Calculated properties

- Sc2InGaS6 [P-6m2, No. 187]: LDA formation energy -1.28 eV per atom
- CdAl2Se4 [Fd-3m, No. 227]: MACE-MPA-0+D3(BJ) (machine-learned potential) formation energy -0.80 eV per atom
- Ge2Si [Imm2, No. 44]: GGA-PBEsol formation energy 0.03 eV per atom
- Sr2ZrTaO6 [P4/mmm, No. 123]: r²SCAN formation energy -3.36 eV per atom
- Ag2MnV3O8 [R3m, No. 160]: RPBE (remark: not the ground state; doubtful: it includes the strain energy of another functional's geometry) formation energy -1.47 eV per atom
- Ca2ZrTiO6 [Amm2, No. 38]: GGA-PBEsol formation energy -3.20 eV per atom
- Ru2Co3Ag5 [P-6m2, No. 187]: SevenNet-0 (machine-learned potential) formation energy 0.17 eV per atom
- V2CrTa3C6 [C2/m, No. 12]: GGA-PBEsol formation energy -0.46 eV per atom
- Ga2B2AsSb3 [Pm, No. 6]: MACE-MPA-0 (machine-learned potential) formation energy 0.17 eV per atom
- CuInBi [I4mm, No. 107]: GGA-PBE (remark: doubtful: it includes the strain energy of another functional's geometry) formation energy 0.16 eV per atom
- Ni4Ag5Sn3 [P3m1, No. 156]: GGA-PBE (remark: doubtful: it includes the strain energy of another functional's geometry) formation energy 0.12 eV per atom
- Hf8C3N3 [C2/m, No. 12]: AM05 (remark: doubtful: it includes the strain energy of another functional's geometry) formation energy -1.19 eV per atom
- PbTi2SnO6 [P4/mmm]: MACE-MPA-0+D3(BJ) (machine-learned potential) formation energy -2.45 eV per atom
- GeBiSbTe4 [R3m, No. 160]: LDA (remark: doubtful: it includes the strain energy of another functional's geometry) formation energy 0.03 eV per atom
- NiZnSn2 [P-3m1, No. 164]: GGA-PBEsol formation energy -0.19 eV per atom
- SrSnO2 [P21/m, No. 11]: r²SCAN (remark: doubtful: it includes the strain energy of another functional's geometry) formation energy -2.21 eV per atom
- RhCu3 [Cmme, No. 67]: GGA-PBEsol formation energy 0.12 eV per atom
- YAl3N4 [Pm, No. 6]: GGA-PBE formation energy -1.29 eV per atom
- Ru4Ge3Si [R3]: GGA-PBE formation energy -0.34 eV per atom
- In2GaN3 [I-4m2]: LDA (remark: doubtful: it includes the strain energy of another functional's geometry) formation energy -0.49 eV per atom
- SrCaTi2O6 [Imm2]: GGA-PBEsol formation energy -3.27 eV per atom
- Ca3WO6 [R-3, No. 148]: r²SCAN formation energy -3.09 eV per atom [measured: Ca3WO6 (P21/c): formation enthalpy -2933 kJ/mol (298 K)]
- Ta3NbC4 [Cmmm]: GGA-PBE formation energy -0.64 eV per atom
- antiperovskite Fe3ZnC: PBE+D2 (remark: doubtful: it includes the strain energy of another functional's geometry) formation energy -0.02 eV per atom
- InAlAsSb [R3m, No. 160]: LDA (remark: doubtful: it includes the strain energy of another functional's geometry) formation energy -0.14 eV per atom
- Pb4Sn3Se7 [R-3m], R-3m order with 29% unlike pairs: r²SCAN (remark: doubtful: it includes the strain energy of another functional's geometry) formation energy -0.56 eV per atom
- La3Ga2Al2Cl [Cm, No. 8]: MACE-MPA-0 (machine-learned potential) formation energy -0.91 eV per atom
- CdO [F-43m, No. 216]: r²SCAN formation energy -1.17 eV per atom [measured: CdO (monteponite, Fm-3m): formation enthalpy -256.1 kJ/mol (298 K)]
- BaCaHf2O6 [I4mm]: MACE-MPA-0 (machine-learned potential) formation energy -3.48 eV per atom
- CdZnS2 [P-4m2]: SevenNet-0 (machine-learned potential) formation energy -0.71 eV per atom
- Ni3Cu3Al2 [R-3m, No. 166]: PET-OMat-S (machine-learned potential) formation energy -0.29 eV per atom
- LaTiSO6 [P312, No. 149]: r²SCAN (remark: doubtful: it includes the strain energy of another functional's geometry) formation energy -2.41 eV per atom